Calculated properties

Q: What does r2SCAN+rVV10 give for the (001) surface of Sc4FeTe [C2/c] (7.6 Å film)?
A: The density of states N(E) averaged over approximately E_F ± 0.2 eV is 0.979 states/eV per atom.

Q: What does DFT-HSE06 give for the Pd-Ni-Sn compound PdNiSn [P21/m, #11]?
A: The calculated bandgap energy is 0.00 eV.

Task: estimate the DFT-HSE06 result for the Mg-Sc-Rh compound Mg3Sc4Rh [P4/mmm, #123].
Answer: density of states N(E) averaged over approximately E_F ± 0.2 eV 0.470 states/eV per atom and largest on-site spin moment 0.150 Bohr magnetons

Q: What does DFT-r2SCAN give for a V_{Mg}⁰ center in Mg-Pt-Bi compound MgPt6Bi [P4/mmm, #123] (32-atom cell)?
A: The density of states N(E) averaged over approximately E_F ± 0.4 eV is 0.571 states/eV per atom.

Task: estimate the PET-OMat-S (machine-learned potential) result for a Rh_{Pt} center in V-Pt compound VPt3 [Pm-3m, #221] (1 in 24).
Answer: energy of substitution 0.01 eV

Q: What does DFT-PBEsol give for a (11-20)-oriented surface of YPdAs (yttrium palladium arsenide) [P63mc, #186] (8.6 Å film)?
A: The electron affinity χ is 3.72 eV.

Task: estimate the r2SCAN+rVV10 result for a F_{i}⁰ center in SrCoAsO6 [P312, #149] (27-atom cell) (remark: doubtful).
Answer: calculated maximum gap around the Fermi energy 0.441 eV

Task: estimate the DFT-r2SCAN result for a (010)-oriented surface of La3NPSb [P21/m, #11] (12.9 Å film).
Answer: specific surface energy 0.99 J/m2

Q: What does DFT-HSE06 give for a (100)-oriented surface of Mn-Fe-Ni compound Mn2Fe3Ni2 [C2/m, #12] (14.8 Å film) (remark: not the ground state; doubtful)?
A: The WF is 4.09 eV.

Q: What does DFT-PBEsol give for the (110) surface of ScCrO4 [I41/amd] (9.5 Å film)?
A: The WF is 5.20 eV.

Task: estimate the DFT (LDA) result for a neutral Pt-on-Se antisite (site 7 of 9) in Pt5Se9Te [P1] (30-atom cell, from the pure elements) (remark: doubtful: it includes the strain energy of another functional's geometry).
Answer: E_f 1.72 eV

Task: estimate the DFT-r2SCAN result for a Co_{Ti}⁰ center in Sc-Ti-Co compound ScTi2Co3 [P4/mmm, #123] (24-atom cell) (remark: doubtful).
Answer: average displacement of first-nearest-neighbor atoms away from the defect site -0.017 Å and maximum atomic displacement in the host lattice 0.090 Å

Q: What does r2SCAN+D3(BJ) give for an Ag_{Si} center in 1T-silicon ditelluride (1 in 9)?
A: The energy of substitution is 0.17 eV.

Q: What does rMS-RPBEl give for Sc5Bi3S [P63/mcm]?
A: The density of states N(E) averaged over approximately E_F ± 0.4 eV is 0.761 states/eV per atom.

Q: What does MACE-MPA-0 (machine-learned potential) give for Cr4InAlC2 (chromium indium aluminum carbide) [P-6m2, #187]?
A: The second-order elastic constant C44 is 85.25 GPa, the Poisson's ratio (Voigt–Reuss–Hill average) is 0.263, the polycrystalline longitudinal elastic wave velocity v_l is 6.509 km/s, the transverse sound velocity v_t of the polycrystalline aggregate is 3.691 km/s and the θ_D from the mean sound velocity is 535.2 K.

Q: What does DFT-PBEsol give for a (010)-oriented surface of Cs2In2As2O [C2/m, #12] (8.7 Å film)?
A: The ionisation energy is 3.84 eV.

Task: estimate the WC result for Cs4IrO4 (cesium iridium oxide) [C2/m, #12] (remark: doubtful: it includes the strain energy of another functional's geometry).
Answer: ΔE_f -1.24 eV per atom

Q: What does DFT-r2SCAN give for a neutral Si vacancy (site 9 of 15) in SnSi15 [P3m1] (64-atom cell) (remark: doubtful: the cells may differ in a second way, such as a distortion that only some of them made, so their differences needn't come from the stated change)?
A: The average displacement of first-nearest-neighbor atoms away from the defect site is 0.056 Å and the maximum atomic displacement in the host lattice is 0.287 Å.

Task: estimate the DFT-PBEsol result for the Ti-Nb-Mo compound TiNb5Mo6 [Immm, #71].
Answer: minimum optical phonon frequency ω_min at the Γ point (imaginary modes negative) 135.8 cm⁻¹

Task: estimate the DFT-PBEsol result for a Ru_{Ta}⁰ center in Ta-Ru-Rh compound TaRuRh2 [P4/mmm, #123] (32-atom cell).
Answer: density of states N(E) averaged over approximately E_F ± 0.4 eV 0.795 states/eV per atom

Task: estimate the DFT-r2SCAN result for a Mg_{Ag} center in Au-Ag-Sn compound Au6AgSn5 [Pm, #6] (1 in 4).
Answer: a 4.212 Å, unit-cell parameter b 5.660 Å, unit-cell edge length c 11.45 Å, ⟨d⟩ from the doped site to its 6 NNs 2.806 Å and change in cell volume per atom 0.124 %

Task: estimate the DFT-r2SCAN result for Bi substituting for S in chalcopyrite CuAlS2 [I-42d] (1 in 16).
Answer: total magnetization of the cell 1 Bohr magnetons and largest on-site spin moment 0.211 Bohr magnetons

Q: What does optB88-vdW give for a (311)-oriented surface of Pt-Ag compound PtAg3 [Pm-3m, #221] (6.0 Å film)?
A: The calculated bandgap energy is 0.00 eV.

Q: What does DFT-HSE06 give for a V_{Te}⁰ center in RbLiTe (rubidium lithium telluride) [P4/nmm, #129] (48-atom cell)?
A: The calculated maximum gap around the Fermi energy is 2.030 eV.

Q: What does SOGGA give for a (0001)-oriented surface of Zr3NO [R-3, #148] (5.2 Å film)?
A: The WF is 4.31 eV.

Q: What does r2SCAN+D3(BJ)-ATM give for a Cl_{Se} center in YScSe2 (yttrium scandium selenide) [R-3m, #166] (1 in 14)?
A: The density of states N(E) averaged over approximately E_F ± 0.4 eV is 0.548 states/eV per atom.

Q: What does DFT-PBEsol give for the (11-20) surface of delafossite PdCoO2 [R-3m] (7.0 Å film)?
A: The density of states N(E) averaged over approximately E_F ± 0.2 eV is 0.520 states/eV per atom, the spin polarization near E_F is -44.88 % and the largest on-site spin moment is 1.431 Bohr magnetons.

Q: What does DFT-HSE06 give for a V_{O}⁰ center (site 3 of 4) in HfTiGe2O8 [P2, #3] (24-atom cell)?
A: The calculated maximum gap around the Fermi energy is 3.198 eV and the calculated E_LUMO − E_HOMO is 3.198 eV.

Q: What does DFT (LDA) give for a Te_{Hg}⁰ center in RbHg2InTe4 (rubidium mercury indium telluride) [I222, #23] (32-atom cell, from the pure elements) (remark: doubtful: it includes the strain energy of another functional's geometry)?
A: The E_f is 0.96 eV.

Q: What does MACE-MPA-0 (machine-learned potential) give for Ge substituting for Si in Ti3SiO [Cmcm] (1 in 6)?
A: The energy of substitution is 0.27 eV.

Task: estimate the MACE-MPA-0 (machine-learned potential) result for a (10-10)-oriented surface of hafnium mononitride (HfN) [P63/mmc, #194] (8.1 Å film).
Answer: specific surface energy 1.81 J/m2

Q: What does r2SCAN+D3(BJ) give for TaSn2S3TeSe2 [Cm]?
A: The ΔE_f is -0.59 eV per atom.